DFT results

orthorhombic Ti2Co3Al (space group Cmmm, No. 65), molybdenum substitutional on titanium, 1 in every 8 substituted; PBEsol; electronic DOS in a window of about ±0.4 eV centered on the Fermi energy 0.783 states/eV per atom; spin polarisation in the vicinity of the Fermi level 19.90 %; total magnetic moment per cell 9.373 Bohr magnetons; maximum local spin moment 0.955 Bohr magnetons
monoclinic Cd4Hg3Se3Te4 (space group Cm, No. 8); TASK; calculated largest spacing between adjacent energy levels near the Fermi level 0.479 eV; calculated E_gap (HOMO-LUMO) 0.479 eV
trigonal Li2UBr6 (space group P-31c, No. 163), isolated sheet, 1 monolayer; HISS (remark: not the ground state); hole effective mass mh* harmonically averaged over directions 2.238 m_e; maximum local spin moment 1.940 Bohr magnetons
rhombohedral Mo3S4 (space group R-3, No. 148), indium substitutional on molybdenum, 1 in every 12 substituted; r2SCAN; substitutional energy 2.22 eV
trigonal TiCu2F8 (space group P-3m1, No. 164); r2SCAN; heat of formation -2.54 eV per atom
W4STe7 (space group P1), Mo substituting for W (site 1 of 4), 1 in 8; rVV10 (remark: doubtful: it relaxed to a cell whose proportions differ from the given one's by over 8%); substitutional energy -0.56 eV
tetragonal ordered InAs0.25Sb0.75 (space group I-42m, No. 121); HSE06; calculated largest spacing between adjacent energy levels near the Fermi level 0.204 eV; calculated E_gap (HOMO-LUMO) 0.204 eV
rhombohedral Cu3TeS3F (space group R3m, No. 160); HSE06; calculated largest spacing between adjacent energy levels near the Fermi level 1.650 eV; calculated E_gap (HOMO-LUMO) 1.650 eV
tetragonal Ir5Sn7 (space group I4mm, No. 107), gallium substitutional on tin (site 2 of 3), 1 in every 21 substituted; HSE12s; electronic DOS in a window of about ±0.4 eV centered on the Fermi energy 0.317 states/eV per atom
orthorhombic Y2ScIrGa3Ge2 (space group Amm2, No. 38); r2SCAN; average volume per atom 18.9 Å³ per atom
Y2Mo2Ge2C (space group C2/m); MACE-MPA-0 (machine-learned potential) (remark: without LO-TO splitting); highest phonon wavenumber at q = 0 (without LO–TO splitting) 620 1/cm
trigonal ordered Ga0.25Al0.75P0.5As0.5 (space group P3m1, No. 156), neutral missing aluminum atom (next to 1 As and 3 P), relative to the pure elements, supercell of 32 atoms; r²SCAN+D4; defect formation enthalpy ΔHf 5.00 eV
orthorhombic GdSI (space group Pmmn, No. 59), isolated sheet, 1 monolayer; rVV10; cleaving energy 0.26 J/m2
monoclinic CuAg3Cd2Ge2S4Se4 (space group C2, No. 5); r2SCAN; hole effective mass mh* harmonically averaged over directions 0.268 m_e; mixing enthalpy with respect to Fmm2 Cu2CdGeS2Se2 and Fmm2 Ag2CdGeS2Se2 4.918 meV per atom
monoclinic Ga2V2O7 (space group C2/m, No. 12), (010) surface, thickness t = 4.3 Å; HSE06; magnetic moment 0.18 μB per atom
tetragonal Mg4Ga2N (space group I4_1/amd, No. 141), neutral missing magnesium atom (9-fold site), 28-site supercell; r2SCAN; average displacement of first-nearest-neighbor atoms away from the defect site 0.104 angstrom; largest host-atom relaxation distance 0.220 angstrom
rhombohedral Zn6S5Te (space group R3, No. 146); HISS; calculated largest spacing between adjacent energy levels near the Fermi level 3.330 eV; calculated E_gap (HOMO-LUMO) 3.330 eV
Ba2Bi2S5 (space group C2/m); HSE06; calculated largest spacing between adjacent energy levels near the Fermi level 2.004 eV; calculated E_gap (HOMO-LUMO) 2.004 eV
cubic Ti2CoCu (space group Fm-3m, No. 225), (110) surface, thickness t = 8.4 Å; LDA; electron work function 4.28 eV
rhombohedral BaPt2CuGa4 (space group R-3m, No. 166), neutral platinum on the gallium site (10-fold site), 32-site supercell; HISS; electronic DOS in a window of about ±0.4 eV centered on the Fermi energy 0.312 states/eV per atom
monoclinic ordered In0.2Ga0.8As0.2Sb0.8 (space group Cm, No. 8), (010) surface, thickness t = 6.5 Å; HSE06; calculated Eg (direct) 0.944 eV
Sc3Pd2Ni (space group P-3m1), (10-10) surface, 7.9 Å film; r2SCAN; electronic DOS in a window of about ±0.2 eV centered on the Fermi energy 0.835 states/eV per atom
orthorhombic Ba5Pd2Sn (space group Fmmm, No. 69); HISS; calculated E_gap (HOMO-LUMO) 0.000 eV
monoclinic Mg2GeSi2O8 (space group C2/m, No. 12); SevenNet-l3i5 (machine-learned potential); bulk elastic modulus 107 GPa